Within PBE-D4, Zn MOF-74 with Zn on 2 of six sites and H on its rings is found to have a binding of PH3 of 66.3 kJ/mol, a density of 1.24 g/cm³ and a largest sphere that passes of 11 Å.
Within PBE-D3, Mg-MOF-74 with Ca substituted at 1 of the six metal sites and H on the linker rings is found to have a binding of PH3 of 60.2 kJ/mol, a density of 0.898 g/cm³, a largest sphere that fits of 11.1 Å and a largest sphere that passes of 10 Å.
Within the DFT code (rVV10), Zn-MOF-74 with Mn substituted at 2 of the six metal sites and N on the linker rings is found to have a binding of PH3 of 68.8 kJ/mol, a binding of CO2 of 42.3 kJ/mol, a largest sphere that fits of 11.2 Å and a largest sphere that passes of 10 Å.
Within PBE-D3, Mg-MOF-74 with Ni substituted at 1 of the six metal sites and H on the linker rings is found to have a binding of PH3 of 95.2 kJ/mol, a binding of CO2 of 43.2 kJ/mol, a density of 0.942 g/cm³ and a largest sphere that passes of 11 Å.
Mg-MOF-74 with Ni substituted at 2 of the six metal sites and Cl on the linker rings was studied in PBE-D4, where its binding of PH3 equals 104 kJ/mol, its binding of CO2 equals 50.1 kJ/mol, its density equals 1.27 g/cm³ and its largest sphere that passes equals 7.9 Å.
Within the DFT code (rVV10), Cd-MOF-74 with Mg substituted at 1 of the six metal sites and F on the linker rings is found to have a binding of PH3 of 99.1 kJ/mol, a binding of CO2 of 48.1 kJ/mol and a largest sphere that passes of 9.4 Å.
Zn-MOF-74 with Cd substituted at 3 of the six metal sites and H on the linker rings was studied in PBE-D4, where its binding of PH3 equals 78.3 kJ/mol, its density equals 1.33 g/cm³, its largest sphere that fits equals 11.9 Å and its largest sphere that passes equals 11 Å.
Cd-MOF-74 with Ni substituted at 3 of the six metal sites and H on the linker rings was studied in PBE-D4, where its binding of PH3 equals 92.0 kJ/mol, its density equals 1.33 g/cm³, its largest sphere that fits equals 11.6 Å and its largest sphere that passes equals 10 Å.
Cd-MOF-74 with Sr substituted at 3 of the six metal sites and H on the linker rings was studied in PBE-D3, where its binding of PH3 equals 70.4 kJ/mol, its density equals 1.25 g/cm³ and its largest sphere that passes equals 11 Å.